{"compound": "monoclinic HfO2", "system": "complex of scandium replacing hafnium and fluorine replacing oxygen (ScHf–FO), charge +1, spin 1/2, on the O site with 3 Hf at a mean 2.08 Å, about C1 symmetry, nucleus: O with 3 Hf at 2.05 to 2.12 Å, 2.72 Å from the atom with the most spin", "method": "hybrid DFT (HSE06)", "principal ¹⁷O hyperfine value (smallest in size) [MHz]": 2.16, "principal ¹⁷O hyperfine value (middle in size) [MHz]": 2.55, "principal ¹⁷O hyperfine value (largest in size) [MHz]": -17.6, "core-polarization part of the isotropic ¹⁷O hyperfine coupling [MHz]": 5.52}
{"compound": "baddeleyite (O2Zr)", "system": "complex of strontium replacing zirconium and carbon replacing oxygen (SrZr–CO), charge -1, spin 1/2, on the O site with 3 Zr at a mean 2.09 Å, about C1 symmetry, nucleus: O with 4 Zr at 2.13 to 2.27 Å, 2.71 Å from the atom with the most spin", "method": "hybrid DFT (HSE06)", "principal ¹⁷O hyperfine value (smallest in size) [MHz]": -3.78, "principal ¹⁷O hyperfine value (middle in size) [MHz]": -3.96, "principal ¹⁷O hyperfine value (largest in size) [MHz]": -9.43, "core-polarization part of the isotropic ¹⁷O hyperfine coupling [MHz]": 1.24}